First-principles data

Within hybrid DFT (HSE06), AmCl3 (P63/m) is found to have a largest on-site spin moment of 5.822 Bohr magnetons.
Within DFT-PBEsol, MgNdOP (R-3m) (+0.8% biaxial strain in the (11-20) plane) is found to have a largest on-site spin moment of 2.848 Bohr magnetons, an E(ε) − E(0) of 0.934 meV atom⁻¹ and an average in-plane stress (tensile positive) of 1.136 GPa.
alpha-O4Sr2V (I4/mmm) (+0.75% biaxial strain in the (001) plane) was studied in hybrid DFT (HSE06), where its largest on-site spin moment equals 1.032 Bohr magnetons.
Within hybrid DFT (HSE06), AuBa2CoN2 (Pmmm) is found to have a largest on-site spin moment of 1.768 Bohr magnetons.
LaCmBr3Cl3 (P-6) was studied in hybrid DFT (HSE06), where its largest on-site spin moment equals 6.788 Bohr magnetons.
CsFeI2Br (C2/m) (spins 120° spiral) was studied in PBEsol+U (remark: doubtful: the run may have ended in a false, metastable or unconverged electronic or spin state), where its largest on-site spin moment equals 3.651 Bohr magnetons and its total energy with respect to the ferromagnetically initialised state equals -0.749 meV per Fe atom.
perovskite F3KNi (-0.75% biaxial strain in the (001) plane) was studied in DFT-PBEsol, where its largest on-site spin moment equals 1.494 Bohr magnetons, its E(ε) − E(0) equals 1.155 meV atom⁻¹ and its average in-plane stress (tensile positive) equals -1.486 GPa. Measurements on unstrained F3KNi (cubic, Pm-3m) find an ordered moment of 2.2 μB (for Ni, 4.2 K).
AsCoPt (F-43m) was studied in DFT (r2SCAN), where its largest on-site spin moment equals 1.199 Bohr magnetons, its ν (Hill average) equals 0.368, its speed of sound (longitudinal, polycrystalline) equals 4.041 km s⁻¹, its speed of sound (shear waves, polycrystal) equals 1.848 km s⁻¹ and its Debye temperature (elastic) equals 249.9 K.
As2Fe3O8 (P-1) (+2% biaxial strain in the (001) plane) was studied in HISS, where its largest on-site spin moment equals 3.569 Bohr magnetons.
Within DFT (r2SCAN), PbMn2Cl6 (P-31m) (-1% uniaxial strain along [0001]) is found to have a largest on-site spin moment of 4.527 Bohr magnetons, an E(ε) − E(0) of 0.240 meV atom⁻¹ and a uniaxial stress (+ tensile, − compressive) of -0.288 GPa.
MgO5V2 (Cmcm) (at 12 GPa) was studied in hybrid DFT (HSE06), where its largest on-site spin moment equals 1.017 Bohr magnetons.
RbCrTeO6 (P312) (at 15 GPa) was studied in DFT (LDA), where its largest on-site spin moment equals 0.868 Bohr magnetons.
Within rev-vdW-DF2, CuS2C2O6H6 (P-1) is found to have a largest on-site spin moment of 0.645 Bohr magnetons.
Within hybrid DFT (HSE06), antifluorite Cl6K2Re (remark: not the ground state) is found to have a largest on-site spin moment of 2.616 Bohr magnetons. Measurements on it find an ordered moment of 2.7 μB (for Re, neutron diffraction).
Within HSE06+D3(BJ), NbMo2Se4Te2 (P-6m2) (+1.6% uniaxial strain along [11-20], other dimensions held) is found to have a largest on-site spin moment of 0.344 Bohr magnetons.
Within DFT-PBEsol, AuCe2CuO2S2 (P21/m) is found to have a largest on-site spin moment of 0.520 Bohr magnetons.